| Formula | Symmetry | System | Functional | Remark | Formation energy [eV] |
|---|---|---|---|---|---|
| Sc3C | No. 166 | neutral C vacancy, supercell size: 36 atoms, chemical potential limit: Sc-rich | vdW-DF2 | doubtful: it includes the strain energy of another functional's geometry | 0.29 |
| YHfSb | No. 129 | neutral H interstitial, relative to the pure elements, supercell of 24 atoms | PET-OMAD-S (machine-learned potential) | - | -0.58 |
| Ag4Cu3 | R-3m | neutral Cu vacancy (next to 3 Ag and 9 Cu), 28-atom cell, Cu-rich | PBEsol | - | 1.06 |
| Ag6ZnGa5 | No. 12 | neutral antisite Ga on the Ag sublattice (site 2 of 2), relative to the pure elements, supercell of 36 atoms | PET-OMAD-S (machine-learned potential) | doubtful: it relaxed to a cell whose proportions differ from the given one's by over 8% | 0.27 |
| Pb4S2SeTe | Pm | neutral S vacancy (site 1 of 2), 32-atom cell, from the pure elements | rVV10 | - | 2.55 |
| Sr2Mg2SiGe | P4mm | neutral Mg vacancy, 24-atom cell, from the pure elements | r2SCAN+SOC | - | 2.00 |
| NaBaHgSb | No. 216 | neutral Ba vacancy, relative to the pure elements, supercell of 32 atoms | r2SCAN | doubtful: two programs disagree under PBEsol | 3.31 |
| Al5P2Sb3 | R3m | neutral Sb vacancy (site 1 of 3), 70-atom cell, from the pure elements | r2SCAN+D3(BJ)-ATM | doubtful | 3.35 |
| RuRhTe4 | No. 14 | neutral antisite Rh on the Ru sublattice, relative to the pure elements, supercell of 24 atoms | PET-OMat-S (machine-learned potential) | - | -0.21 |
| Sr3ScIn12 | No. 123 | neutral Sr vacancy (site 1 of 2), relative to the pure elements, supercell of 32 atoms | r2SCAN+D3(BJ)-ATM | - | 2.14 |
| In5GaAs5Sb | Cm | neutral As interstitial, 36-atom cell, from the pure elements | HSE06 | doubtful: it includes the strain energy of another functional's geometry | 2.66 |
| Fe3Pt2Ni7 | No. 123 | neutral antisite Pt on the Ni sublattice (next to 4 Fe, 4 Ni and 4 Pt), relative to the pure elements, supercell of 48 atoms | PBEsol | - | 0.10 |
| Ag2CuAl4 | Imm2 | neutral Al vacancy (next to 2 Ag and 10 Al), 35-atom cell, from the pure elements | rev-vdW-DF2 | doubtful: it includes the strain energy of another functional's geometry | 0.30 |
| Ti3Fe8Pt | No. 156 | neutral Fe vacancy (site 2 of 4), relative to the pure elements, supercell of 36 atoms | SevenNet-0 (machine-learned potential) | - | 0.76 |
| Y5Bi4S | No. 87 | neutral Bi vacancy, relative to the pure elements, supercell of 30 atoms | PBEsol | - | 2.83 |
| PdS | No. 164 | neutral S vacancy, Pd-rich chemical potentials, 36 atoms per supercell, biaxial ε∥ = +2% in (0001) | PBEsol | - | 0.15 |